| crystal | space group | system | theory | remark | result |
|---|---|---|---|---|---|
| the reaction Ir(EtCp)(cod)* → Ir(cod)* + (EtCp)* on Ir(100) | - | cod: 1,5-cyclooctadiene | rev-vdW-DF2 | DFT didn't follow the whole path | Ir-C distance in the transition state (breaking bond) 2.30 Å; magnitude of the transition state's imaginary frequency (rigid slab) 33 cm-1; net Bader charge on the adsorbate in the transition state 0.17 e; zero-point correction to the forward barrier -0.04 eV |
| near-interface Ga vacancy, Al₂O₃ on As-terminated (001) In₀.₅Ga₀.₅As | - | depth 2.4 Å into In₀.₅Ga₀.₅As from interface 1 (top As-terminated In₀.₅Ga₀.₅As(001)/Al₂O₃ interface), bonded to 4 As | HSE | one site in one model; one charge is only metastable; includes a wider rearrangement of the stack; the carrier is trapped on other atoms nearby; not converged with the cell's size; this method missed its lab check; includes rebonding | vertical level above valence band of In0.5Ga0.5As (charge -2 to -1) 0.43 eV; relaxation energy after the vertical transition (charge -2 to -1) 0.52 eV; mass-weighted displacement ΔQ between the charge states (-1/-2) 7.3 amu^½ Å |
| hydroxylated monoclinic HfO2(-111), with 2.3 terminal OH and 2.3 bridging OH per nm², then modified (added HF: 0.8 per nm²) | - | recoil ejection of F from the surface, kick along the outward normal to the F atom, which has 1 F-Hf bond to the surface and lies 0.16 Å below the highest atom, 1.31 nm² cell at 0 K, one trajectory after a recoil of 8.036 eV | r2SCAN molecular dynamics | - | magnetic moment within the F's atomic spheres (at 6.12 fs) 0.00 μB; magnetic moment within the F's atomic spheres (at 12.89 fs) 0.00 μB; magnetic moment within the F's atomic spheres (at 19.12 fs) 0.00 μB; magnetic moment within the F's atomic spheres (at 27.3 fs) 0.00 μB; magnetic moment within the F's atomic spheres (at 36.16 fs) 0.00 μB; magnetic moment within the F's atomic spheres (at 43.66 fs) 0.00 μB |
| amorphous indium gallium zinc oxide with an atomic ratio of In:Ga:Zn = 1:3:2 | - | O atom (neighbours Ga at 1.82 Å (which has 4 O), Zn at 1.90 Å (4 O), In at 2.18 Å (5 O); 3.05 Å from the defect) at an O vacancy (charge 0; the missing O was bonded to 2 Ga and 1 Zn; nearest metals Ga at 1.7 Å, Ga at 1.7 Å, Zn at 2.8 Å, Ga at 3.2 Å and Ga at 3.3 Å), broadening of 1 eV, energy axis shifted so the ZnO peak matches experiment | LAK with a full core hole on r2SCAN geometries | such values missed their lab check; a learned potential made the glass | onset of the O K-edge absorption (where the cross-section reaches 0.25 Mb) 531.90 eV; centroid of the O K-edge absorption (over 528 to 548 eV) 538.33 eV; peak energy of the O K-edge absorption (1st of 2 peaks) 533.1 eV; peak energy of the O K-edge absorption (2nd of 2 peaks) 536.3 eV |
| bare GaN(10-10) surface | - | O atom (bonded to C, and to Ga of the surface) of intact adsorbed HCOOH, adsorption density 1.01 nm⁻² | r2SCAN ΔSCF on r2SCAN+rVV10 geometries | not checked against measurements; at best metastable, as a reacted form is lower | core-level O 1s binding-energy shift (relative to O bonded to C in gaseous HCOOH) -3.51 eV; initial-state part of the O 1s shift (relative to O bonded to C in gaseous HCOOH) -0.91 eV; final-state (screening) part of the O 1s shift (relative to O bonded to C in gaseous HCOOH) -2.60 eV |
| clean AlN(000-1) surface with aluminum adatoms in a (2×2) arrangement | - | reaction C3H8(g) → CH(CH3)2* + H* (dissociative adsorption; CH(CH3)2 goes to the Al adatom and H to the N rest atom) at an adatom and the nearest rest atom (bare Al and bare N), slab model with a 1.00 nm² lateral cell | transition-state theory on HSE06-D3(BJ)//r2SCAN+rVV10 | r2SCAN+rVV10 missed its lab check on barriers | log10 of the rate of crossing the barrier in s⁻¹ (from the gas at 1 Torr, per free site, 1100 °C) 0.7; log10 of the rate of crossing the barrier in s⁻¹ (from the gas at 1 Torr, per free site, 1350 °C) 1.0; log10 of the rate of crossing the barrier in s⁻¹ (from the gas at 1 Torr, per free site, 1600 °C) 1.2; log10 of the rate constant of crossing the barrier in s⁻¹ (from the adsorbed state, 1100 °C) 9.0; log10 of the rate constant of crossing the barrier in s⁻¹ (from the adsorbed state, 1350 °C) 9.6; log10 of the rate constant of crossing the barrier in s⁻¹ (from the adsorbed state, 1600 °C) 10.0 |
| amorphous In-Ga-Zn oxide (In:Ga:Zn = 1:1:2) | - | O atom (bonded to 2 In, 1 Ga and 1 Zn; 3.53 Å from the defect) at an O vacancy with one H 4.3 Å away (charge -1; as H on metal; the missing O was bonded to 2 In and 2 Zn; the metals nearest to the vacant site are In at 1.7 Å, Zn at 1.9 Å, Zn at 2.0 Å, Zn at 2.6 Å and Zn at 3.3 Å) | LAK on r2SCAN geometries | such values missed their lab check; a learned potential made the glass; it may ionize in a larger cell; metals trap two of the electrons, and in HSE06 such forms are almost never as stable as charge +1; includes a lasting rearrangement of the glass | quadrupole coupling C_Q of ¹⁷O -3.67 MHz |
| wurtzite ZnO(10-10) fluorinated to 11.9 F/nm² | - | Cl atom (in Cl3Zr; bonded to Zr, and to Zn of the surface) of reacted ZrCl4 (split into Cl3F2Zr (with F2 from the slab, on O and Zn) and Cl (on Zn)), adsorption density 0.75 nm⁻² | r2SCAN ΔSCF on r2SCAN+rVV10 geometries | its lab check passed, but had no case like this; the surface is metastable, as it has a lower form; other products may be lower | core-level Cl 2p3/2 binding energy (from the vacuum level of the adsorbate-free surface, calibrated to one measured line) 205.97 eV |
| the reaction Al(N(CH3)2)3F* → Al(N(CH3)2)2F* + N(CH3)2* on Al-terminated D023-ZrAl3(110) | - | - | RPBE//rev-vdW-DF2 | this method puts whole depositions too far uphill | reaction energy (each species adsorbed separately) -1.48 eV |
| amorphous oxide of In and Ga in the atomic ratio 1:1 | - | O atom (bonded to 3 In; 2.99 Å from the defect) at interstitial H (charge +1; as a hydroxyl; nearest metals In at 2.5 Å, Ga at 2.7 Å, In at 2.7 Å, In at 2.8 Å and Ga at 2.9 Å) | r²SCAN | such values missed their lab check; a learned potential made the glass | quadrupole coupling C_Q of ¹⁷O 4.40 MHz; field-gradient asymmetry η 0.40 |
| rhombohedral bismuth(III) selenide | #166 | Sn dopant on a Se site, 6c site, 3-fold coordinated by bismuth, average site–Bi distance 2.85 Å | r2SCAN+rVV10 with HSE06 band edges | this method missed its lab check on levels | zero phonon line (hole capture at charge +3) 0.49 eV; relaxation energy (hole capture at charge +3) 0.32 eV; mean phonon energy (hole capture at charge +3) 14 meV; lower bound on the Huang Rhys factor (hole capture at charge +3) 23.4; classical barrier to nonradiative capture (hole capture at charge +3) 0.02 eV |
| Cl-covered Si₀.₅Ge₀.₅(100)(2×1) (two Cl per dimer, one on each atom) | - | one impact of a neutral 50 eV Ar atom, incident at 75° from the normal, on a line that passes 1.96 Å from Cl 2.0 Å above the top and 1.78 Å from Cl 1.9 Å above the top, slab at 0 K, at the moment of the greatest force on the projectile | r2SCAN molecular dynamics | one trajectory, not a mean | force on the projectile 9.0 eV/Å; distance from the projectile to the nearest Cl atom 2.08 Å; depth of the projectile (below the host's highest atom, negative above it) -3.98 Å; kinetic energy of the projectile 46.97 eV |